First-principles data

the reaction N(CH3)3* → CH3N(CH2)CH3* + H* on Ir(111); harmonic transition-state theory on r2SCAN+rVV10//rev-vdW-DF2 (remark: the same calculation in rev-vdW-DF2 missed its lab check on barriers); log10 of the forward rate coefficient in s⁻¹ at 200 °C 6.3; log10 of the forward rate coefficient in s⁻¹ at 300 °C 7.4; log10 of the forward rate coefficient in s⁻¹ at 400 °C 8.3; log10 of the reverse rate coefficient in s⁻¹ per surface site at 300 °C, for unit coverages of the reacting species 3.4; log10 of the fraction of gas-phase collisions with the surface that lead to reaction at 300 °C 0.0
MoOI* → MoO* + I* on the Si-terminated Mo3Si(110) surface; harmonic transition-state theory on r2SCAN+rVV10//rev-vdW-DF2 (remark: the same calculation in rev-vdW-DF2 missed its lab check on barriers); log10 of the forward rate coefficient in s⁻¹ at 200 °C 5.0; log10 of the forward rate coefficient in s⁻¹ at 300 °C 6.3; log10 of the forward rate coefficient in s⁻¹ at 400 °C 7.2; log10 of the reverse rate coefficient in s⁻¹ per surface site at 300 °C, for unit coverages of the reacting species 12.2
reaction Hdmap* → dmap* + H* on Ni/Si-terminated NiSi(010) (axes b < a < c), Hdmap: 1-dimethylamino-2-propanol, dmap: 1-dimethylamino-2-propoxide; harmonic transition-state theory on rev-vdW-DF2 (remark: this method missed its lab check on barriers); log10 of the forward rate coefficient in s⁻¹ at 200 °C 13.0; log10 of the forward rate coefficient in s⁻¹ at 300 °C 13.1; log10 of the forward rate coefficient in s⁻¹ at 400 °C 13.1; log10 of the reverse rate coefficient in s⁻¹ per surface site at 300 °C, for unit coverages of the reacting species 1.7; log10 of the fraction of gas-phase collisions with the surface that lead to reaction at 300 °C 0.0
Al(CH3)3* + TiBr4* -> Al(CH3)3Br* + TiBr3* on γ-TiAl(110) with Al termination; harmonic transition-state theory on rev-vdW-DF2 (remark: this method missed its lab check on barriers; the path may rise further; a much lower path may exist; only an estimate, as no saddle converged); base-10 logarithm of the per-site forward rate constant in s⁻¹ at 200 °C and unit coverages -15.6; base-10 logarithm of the per-site forward rate constant in s⁻¹ at 300 °C and unit coverages -10.7; base-10 logarithm of the per-site forward rate constant in s⁻¹ at 400 °C and unit coverages -7.3; log10 of the reverse rate coefficient in s⁻¹ per surface site at 300 °C, for unit coverages of the reacting species -7.3
dissociation step *Co(CH2CHCH2)(CO) → *Co(CH2CHCH2) + *CO on the (110) facet of CoAl terminated by both Al and Co; harmonic transition-state theory on RPBE//rev-vdW-DF2 (remark: the program warned about an electronic state); log10 of the forward rate coefficient in s⁻¹ at 200 °C 13.0; log10 of the forward rate coefficient in s⁻¹ at 300 °C 13.1; log10 of the forward rate coefficient in s⁻¹ at 400 °C 13.1; log10 of the reverse rate coefficient in s⁻¹ per surface site at 300 °C, for unit coverages of the reacting species 2.1
reaction CH3C(CH2)CH2* → tmm* + H* on Si-terminated tetragonal WSi2(112), tmm: trimethylenemethane; harmonic transition-state theory on r2SCAN+rVV10//rev-vdW-DF2 (remark: the same calculation in rev-vdW-DF2 missed its lab check on barriers); log10 of the forward rate coefficient in s⁻¹ at 200 °C 2.7; log10 of the forward rate coefficient in s⁻¹ at 300 °C 4.5; log10 of the forward rate coefficient in s⁻¹ at 400 °C 5.8; log10 of the reverse rate coefficient in s⁻¹ per surface site at 300 °C, for unit coverages of the reacting species 0.8
the reaction NH3* + Cl* → NH2* + HCl* on Si-terminated C54-TiSi2(111); harmonic transition-state theory on optB88-vdW//rev-vdW-DF2 (remark: the same calculation in rev-vdW-DF2 missed its lab check on barriers); base-10 logarithm of the per-site forward rate constant in s⁻¹ at 200 °C and unit coverages 4.1; base-10 logarithm of the per-site forward rate constant in s⁻¹ at 300 °C and unit coverages 5.6; base-10 logarithm of the per-site forward rate constant in s⁻¹ at 400 °C and unit coverages 6.7; log10 of the reverse rate coefficient in s⁻¹ per surface site at 300 °C, for unit coverages of the reacting species 9.8
CH2CH* → CH2C* + H* on the Si-terminated NbSi2(10-12) surface; harmonic transition-state theory on r2SCAN+rVV10//rev-vdW-DF2 (remark: the same calculation in rev-vdW-DF2 missed its lab check on barriers; the barrier may be far too high, as the path may not begin at the reactant's lowest pose); log10 of the forward rate coefficient in s⁻¹ at 200 °C 4.4; log10 of the forward rate coefficient in s⁻¹ at 300 °C 6.0; log10 of the forward rate coefficient in s⁻¹ at 400 °C 7.0; log10 of the reverse rate coefficient in s⁻¹ per surface site at 300 °C, for unit coverages of the reacting species 5.1
the reaction (Cp)* → CHCHCHCHCH* on Ru(0001); harmonic transition-state theory on RPBE//rev-vdW-DF2; log10 of the forward rate coefficient in s⁻¹ at 200 °C 3.0; log10 of the forward rate coefficient in s⁻¹ at 300 °C 4.6; log10 of the forward rate coefficient in s⁻¹ at 400 °C 5.8; log10 kb(300 °C) in s⁻¹, backward reaction 4.8
bond scission of adsorbed CH3O that gives CH3* and O* on nickel (111); harmonic transition-state theory on rev-vdW-DF2 (remark: this method missed its lab check on barriers); log10 of the forward rate coefficient in s⁻¹ at 200 °C 0.0; log10 of the forward rate coefficient in s⁻¹ at 300 °C 2.3; log10 of the forward rate coefficient in s⁻¹ at 400 °C 3.9; log10 of the reverse rate coefficient in s⁻¹ per surface site at 300 °C, for unit coverages of the reacting species -1.1
reaction MoO* → Mo* + O* on Mo(110) precovered with 10.7 O per nm², 1.12 nm² cell; harmonic transition-state theory on rev-vdW-DF2 (remark: this method missed its lab check on clean surfaces' barriers; the layer rearranges into a higher form than its reference, and a lower one may exist; an adsorbed state may be short-lived; the layer has a lower arrangement that the search missed; the saddle has no imaginary mode on a rigid slab; may be too fast, as any rise to the separated fragments isn't counted); log10 of the forward rate coefficient in s⁻¹ at 200 °C 3.3; log10 of the forward rate coefficient in s⁻¹ at 300 °C 5.0; log10 of the forward rate coefficient in s⁻¹ at 400 °C 6.2
*MoO(OH) → *MoO + *OH on β-Mo2N(001) (Mo/N-terminated); harmonic transition-state theory on RPBE//rev-vdW-DF2; log10 of the forward rate coefficient in s⁻¹ at 200 °C -2.5; log10 of the forward rate coefficient in s⁻¹ at 300 °C 0.2; log10 of the forward rate coefficient in s⁻¹ at 400 °C 2.1; log10 of the reverse rate coefficient in s⁻¹ per surface site at 300 °C, for unit coverages of the reacting species 12.2
bond scission of adsorbed CH3CH2CH that gives CH3CH2C* and H* on rhodium (111); harmonic transition-state theory on r2SCAN+rVV10//rev-vdW-DF2 (remark: the same calculation in rev-vdW-DF2 missed its lab check on barriers; the slab's lower magnetic state isn't used); log10 of the forward rate coefficient in s⁻¹ at 200 °C 13.0; log10 of the forward rate coefficient in s⁻¹ at 300 °C 13.1; log10 of the forward rate coefficient in s⁻¹ at 400 °C 13.1; log10 of the reverse rate coefficient in s⁻¹ per surface site at 300 °C, for unit coverages of the reacting species 5.4
SiH3I* → SiH3* + I* on the Si-terminated TaSi2(10-12) surface; harmonic transition-state theory on RPBE//rev-vdW-DF2 (remark: it probably has a faster way to split; the saddle is mainly another motion than the bond's breaking; the reactant is unbound in this method, so this means little); log10 of the forward rate coefficient in s⁻¹ at 200 °C 9.8; log10 of the forward rate coefficient in s⁻¹ at 300 °C 10.1; log10 of the forward rate coefficient in s⁻¹ at 400 °C 10.4
reaction Ru(acac)(CO)2* → Ru(acac)(CO)* + CO* on Ru/Si-terminated CsCl-type RuSi(110), acac: acetylacetonate; harmonic transition-state theory on rev-vdW-DF2 (remark: this method missed its lab check on barriers); log10 of the forward rate coefficient in s⁻¹ at 200 °C 7.8; log10 of the forward rate coefficient in s⁻¹ at 300 °C 8.9; log10 of the forward rate coefficient in s⁻¹ at 400 °C 9.6; log10 of the reverse rate coefficient in s⁻¹ per surface site at 300 °C, for unit coverages of the reacting species 7.4
the reaction Sc(C2H5)Br2* → Sc(C2H4)Br2* + H* on Al/Sc-terminated Al3Sc(111); harmonic transition-state theory on RPBE//rev-vdW-DF2 (remark: the barrier may be too low, as DFT didn't follow the whole path); log10 of the forward rate coefficient in s⁻¹ at 200 °C 5.8; log10 of the forward rate coefficient in s⁻¹ at 300 °C 7.1; log10 of the forward rate coefficient in s⁻¹ at 400 °C 8.0; log10 of the reverse rate coefficient in s⁻¹ per surface site at 300 °C, for unit coverages of the reacting species 9.2
surface decomposition of CH3CH(CH3)N* to CH3C(CH3)N* + H* on the Al termination of θ-CuAl2(001); harmonic transition-state theory on rev-vdW-DF2 (remark: this method missed its lab check on barriers); log10 of the forward rate coefficient in s⁻¹ at 200 °C 3.5; log10 of the forward rate coefficient in s⁻¹ at 300 °C 5.2; log10 of the forward rate coefficient in s⁻¹ at 400 °C 6.4; log10 of the reverse rate coefficient in s⁻¹ per surface site at 300 °C, for unit coverages of the reacting species 11.4
CNH2* → CNH* + H* on the Si-terminated CoSi2(111) surface; harmonic transition-state theory on r2SCAN+rVV10//rev-vdW-DF2 (remark: the same calculation in rev-vdW-DF2 missed its lab check on barriers); log10 of the forward rate coefficient in s⁻¹ at 200 °C 1.5; log10 of the forward rate coefficient in s⁻¹ at 300 °C 3.5; log10 of the forward rate coefficient in s⁻¹ at 400 °C 5.0; log10 of the reverse rate coefficient in s⁻¹ per surface site at 300 °C, for unit coverages of the reacting species 1.3
surface reaction HN(CH3)2* → N(CH3)2* + H* on the Si-terminated PtSi(011) surface (axes b < a < c); harmonic transition-state theory on r2SCAN+rVV10//rev-vdW-DF2 (remark: the same calculation in rev-vdW-DF2 missed its lab check on barriers); log10 of the forward rate coefficient in s⁻¹ at 200 °C 4.6; log10 of the forward rate coefficient in s⁻¹ at 300 °C 6.1; log10 of the forward rate coefficient in s⁻¹ at 400 °C 7.2; log10 of the reverse rate coefficient in s⁻¹ per surface site at 300 °C, for unit coverages of the reacting species -0.3; log10 of the fraction of gas-phase collisions with the surface that lead to reaction at 300 °C 0.0
reaction AlH3* + CuI* → AlH3I* + Cu* on Cu(111); harmonic transition-state theory on r2SCAN+rVV10//rev-vdW-DF2 (remark: the same calculation in rev-vdW-DF2 missed its lab check on barriers; close to its periodic image, so may depend on the cell's size; the barrier may be too low, as DFT didn't follow the whole path; a lower minimum lies just before the saddle; no saddle was found on the path); base-10 logarithm of the per-site forward rate constant in s⁻¹ at 200 °C and unit coverages 9.7; base-10 logarithm of the per-site forward rate constant in s⁻¹ at 300 °C and unit coverages 10.4; base-10 logarithm of the per-site forward rate constant in s⁻¹ at 400 °C and unit coverages 10.8
dissociation step *Ni(CO)4 → *Ni(CO)3 + *CO on the (110) facet of NiAl terminated by both Al and Ni; harmonic transition-state theory on r2SCAN+rVV10//rev-vdW-DF2 (remark: the same calculation in rev-vdW-DF2 missed its lab check on barriers); log10 of the forward rate coefficient in s⁻¹ at 200 °C 10.4; log10 of the forward rate coefficient in s⁻¹ at 300 °C 10.8; log10 of the forward rate coefficient in s⁻¹ at 400 °C 11.0; log10 of the reverse rate coefficient in s⁻¹ per surface site at 300 °C, for unit coverages of the reacting species -4.2; log10 of the fraction of gas-phase collisions with the surface that lead to reaction at 300 °C -0.2
dissociation step B2* → 2B* on the silicon-terminated (011) surface of IrSi (indexed with b < a < c); harmonic transition-state theory on optB88-vdW//rev-vdW-DF2 (remark: the same calculation in rev-vdW-DF2 missed its lab check on barriers); log10 of the forward rate coefficient in s⁻¹ at 200 °C -0.3; log10 of the forward rate coefficient in s⁻¹ at 300 °C 2.0; log10 of the forward rate coefficient in s⁻¹ at 400 °C 3.7; log10 of the reverse rate coefficient in s⁻¹ per surface site at 300 °C, for unit coverages of the reacting species 9.3
the reaction Rh(Me-amd)* + H* → Rh* + HMe-amd* on Si-terminated MnP-type RhSi(011) (axes b < a < c), HMe-amd: N,N'-dimethylacetamidine, Me-amd: N,N'-dimethylacetamidinate; harmonic transition-state theory on rev-vdW-DF2 (remark: this method missed its lab check on barriers; the saddle is only one stage's, and another may be higher; DFT didn't follow the whole path); base-10 logarithm of the per-site forward rate constant in s⁻¹ at 200 °C and unit coverages 4.5; base-10 logarithm of the per-site forward rate constant in s⁻¹ at 300 °C and unit coverages 5.9; base-10 logarithm of the per-site forward rate constant in s⁻¹ at 400 °C and unit coverages 6.9; log10 of the reverse rate coefficient in s⁻¹ per surface site at 300 °C, for unit coverages of the reacting species 9.8
the reaction SiH3SiH2SiH2* → SiH2SiH2* + SiH3* on Si-terminated Mo5Si3(110); harmonic transition-state theory on r2SCAN+rVV10//rev-vdW-DF2 (remark: the same calculation in rev-vdW-DF2 missed its lab check on barriers; a bond is so stretched that an adsorbate may be little more than its pieces); log10 of the forward rate coefficient in s⁻¹ at 200 °C 8.5; log10 of the forward rate coefficient in s⁻¹ at 300 °C 9.2; log10 of the forward rate coefficient in s⁻¹ at 400 °C 9.7
loss of one H atom from adsorbed SiHCl3 to the surface, forming SiCl3* and H*, on Si-terminated MoSi2(112) in the tetragonal phase; harmonic transition-state theory on RPBE//rev-vdW-DF2 (remark: the reactant is unbound in this method, so this means little); log10 of the forward rate coefficient in s⁻¹ at 200 °C 5.4; log10 of the forward rate coefficient in s⁻¹ at 300 °C 6.6; log10 of the forward rate coefficient in s⁻¹ at 400 °C 7.4
ring opening of adsorbed cyclo[CCCHCHCH] to adsorbed CHCHCHCC on Al-terminated Al3Ta(110); harmonic transition-state theory on rev-vdW-DF2 (remark: this method missed its lab check on barriers); log10 of the forward rate coefficient in s⁻¹ at 200 °C -1.7; log10 of the forward rate coefficient in s⁻¹ at 300 °C 0.9; log10 of the forward rate coefficient in s⁻¹ at 400 °C 2.8; log10 kb(300 °C) in s⁻¹, backward reaction 2.2
the reaction CH3C* → CH2C* + H* on Si-terminated ZrSi2(021) (axes c < a < b); harmonic transition-state theory on r2SCAN+rVV10//rev-vdW-DF2 (remark: the same calculation in rev-vdW-DF2 missed its lab check on barriers); log10 of the forward rate coefficient in s⁻¹ at 200 °C 3.5; log10 of the forward rate coefficient in s⁻¹ at 300 °C 5.0; log10 of the forward rate coefficient in s⁻¹ at 400 °C 6.0; log10 of the reverse rate coefficient in s⁻¹ per surface site at 300 °C, for unit coverages of the reacting species 6.8
SiF2* → SiF* + F* on Si/Ti-terminated Ti5Si3(0001); harmonic transition-state theory on RPBE//rev-vdW-DF2 (remark: the program warned about an electronic state; its magnetic state may differ from rev-vdW-DF2's; the barrier may be too low, as DFT didn't follow the whole path); log10 of the forward rate coefficient in s⁻¹ at 200 °C 9.5; log10 of the forward rate coefficient in s⁻¹ at 300 °C 10.2; log10 of the forward rate coefficient in s⁻¹ at 400 °C 10.7
dissociation of Ta(NH2)I4* into Ta(NH2)I3* and I* on N-terminated ε-TaN(10-11); harmonic transition-state theory on RPBE//rev-vdW-DF2 (remark: the barrier may be far too high, as the path may not begin at the reactant's lowest pose); log10 of the forward rate coefficient in s⁻¹ at 200 °C 5.0; log10 of the forward rate coefficient in s⁻¹ at 300 °C 6.2; log10 of the forward rate coefficient in s⁻¹ at 400 °C 7.1; log10 of the reverse rate coefficient in s⁻¹ per surface site at 300 °C, for unit coverages of the reacting species -4.0